Computed values

| Compound | Space group | Method | Shortest interatomic distance involving Ba [Å] |
|---|---|---|---|
| BaSi2 | C2/m, monoclinic | DFT (PBEsol) | 3.377 |